Simulation summary

gaseous IrBr by PBE0-D3(BJ) (remark: spin-orbit coupling is treated only roughly) → Ir-Br distance (centre to ligand) 2.280 Å, intrinsic atomic orbital charge on the central Ir 0.24 e, Bader charge on the central Ir 0.26 e
gaseous IrBr(CO)3⁺, doublet, cation of: bromotricarbonyliridium by ωB97X-D3(BJ) → Ir-Br distance 2.375 Å, shortest Ir-C distance (center to ligand) 1.949 Å, longest Ir-C distance (center to ligand) 1.986 Å, smallest Br-Ir-C angle 87 degrees, largest Br-Ir-C angle 156 degrees, smallest C-Ir-C angle 93 degrees
gaseous IrBr(CO)3, name: bromotricarbonyliridium by ωB97X-D3(BJ) → Ir-Br distance 2.454 Å, shortest Ir-C distance (center to ligand) 1.866 Å, longest Ir-C distance (center to ligand) 1.946 Å, smallest Br-Ir-C angle 87 degrees, largest Br-Ir-C angle 180 degrees, smallest C-Ir-C angle 93 degrees